Calculated properties

When NpCeNa2Cl8 [P-1, no. 2] is calculated with r2SCAN+U shifted to the HSE06 gap, the refractive index n at 39° from [100] (λ = 589 nm) is 1.63, the refractive index at 589 nm in a direction 48° from the b axis is 1.69 and the refractive index n for 589 nm light polarised at 26° to the c axis is 1.71.
When GaBa2LiO4 [P21/m, no. 11] is calculated with r2SCAN + SOC, the band gap Eg including spin-orbit coupling (r2SCAN) is 4.19 eV.
When MoNb3S6 [P6322, no. 182] is calculated with DFT-r2SCAN, the average volume per atom is 17.9 Å^3/atom.
When CsCuPS3 [P21/c] is calculated with r2SCAN + SOC, the SOC-induced valence-band spin splitting is 0.00 meV, the valence-band spin-splitting coefficient α is 0.00 eV Å, the SOC-induced conduction-band spin splitting is 0.00 meV and the conduction band spin splitting parameter αc is 0.00 eV Å.
We ran r2SCAN+rVV10 on Li2H4TeO6 [C2/c] and found that its m*h (16° off [10−1]) is 4.2 m_0, its mh* along b is 4.8 m_0 and its m*h (12° off [101]) is 24 m_0.
We ran r2SCAN+U on Ba2Co(OH)6 [P21/c] and found that its enthalpy of formation is -1.74 eV per atom.
We ran r2SCAN shifted to the HSE06 gap on SnPt2Ti2Si [Pm, no. 6] and found that its long-wavelength refractive index is 3.99, its ε∞ is 16.0, its index of refraction n for 589 nm light is 5.46, its optical birefringence (λ → ∞) is 0.020, its optical birefringence at 589 nm is 0.152 and its direct absorption onset at α = 1 μm⁻¹ is 1.91 eV.
We ran DFT-r2SCAN on ZrNiAg [P4/nmm] and found that its average Bader volume per Zr atom is 14.0 Å³, its average Bader volume per Ni atom is 16.1 Å³ and its average Bader volume per Ag atom is 19.6 Å³.
When ZnMoNb14 [P4/mmm, no. 123] is calculated with DFT-r2SCAN, the abs. cross section per particle volume (small sphere in water, 400–700 nm) is 13 μm²/μm³ and the abs. cross section per particle volume (small sphere in water, 700–1350 nm) is 3.0 μm²/μm³.
We ran DFT-r2SCAN on quaternary Heusler GaNiCoMn (remark: metallic, and in good metals electrons carry most of the heat) and found that its Pugh's ratio B/G is 1.88, its longitudinal elastic wave velocity (vl) is 6.01 km/s, its transverse acoustic velocity is 3.35 km/s, its Debye-averaged speed of sound is 3.73 km/s, its Debye temperature (ΘD) is 488 K and its theoretical minimum κL is 1.4 W m-1 K-1.
We ran DFT-r2SCAN on CuLaCaS3 [Pnma, no. 62] and found that its principal EFG component Vzz at the Ca site is 1.43 ×10²¹ V/m², its Ca quadrupolar asymmetry parameter ηQ is 0.45, its modulus of the calcium nuclear quadrupole coupling e²Qq/h is 1.41 MHz, its position of the highest-frequency peak in the calcium NQR spectrum is 0.297 MHz, its principal EFG component Vzz at the La site is -6.20 ×10²¹ V/m² and its La quadrupolar asymmetry parameter ηQ is 0.11.
We ran DFT-r2SCAN on PtCoLa2N [P4/mmm, no. 123] and found that its average Bader volume per La atom is 20.6 Å³, its average Bader volume per Co atom is 15.8 Å³, its average Bader volume per Pt atom is 29.8 Å³ and its average Bader volume per N atom is 12.0 Å³.